compound & space group & functional & unscreened plasma frequency [eV] & r.m.s. Fermi speed [×10⁵ m/s] & ρ$_{0λ}$ product [×10⁻¹⁶ Ω m²] & minimum unscreened plasma frequency [eV] & maximum Drude plasma frequency [eV] & ρ$_{0λ}$ along the best axis [×10⁻¹⁶ Ω m²] \\
\hline
Hf2Zn3In & Fmmm & DFT-r2SCAN & 3.50 & 4.60 & 19.2 & 3.37 & 3.73 & 18.6 \\
La$_{3}$MgBi$_{5}$ & P6$_{3}$/mcm & r²SCAN+rVV10 & 2.65 & 3.67 & 31.0 & 2.41 & 3.07 & 23.3 \\